formula  symmetry  system  method  remark  result
CoVTa  P4/nbm  -  HSE06 hybrid DFT  -  formation energy 0.08 eV per atom
Ru2PbO6  P-31m  (11-20) facet, 10.5 Å thick film  HISS  -  theoretical smallest direct gap 0.781 eV
Sc6Sb2P  P-62m  -  DFT-LDA  -  density of states within about 0.4 eV of the Fermi level 1.227 states/eV per atom
Ir3Co5RhTi3  P2/m  -  DFT (PBEsol)  -  bulk modulus 270 GPa
HgMg3Se4  Pmn2_1  Au_Hg center, site fraction 1/4  PBEsol+U  -  net spin moment of the cell 0.991 μB; largest spin moment on one atom 0.239 μB
Co2P2O7  P2_1/c  -  DFT (PBEsol)  not the ground state  net magnetic moment 0.55 μB per atom
PdTiP  Pnma  (001) facet, 7.3 Å thick film  r2SCAN meta-GGA  doubtful: it includes the strain energy of another functional's geometry  surface energy 1.70 J/m²
TiCoCu  P4/nmm  -  r2SCAN meta-GGA  -  density of states within about 0.4 eV of the Fermi level 0.522 states/eV per atom; spin polarisation near the Fermi level -31.00 %; largest spin moment on one atom 1.265 μB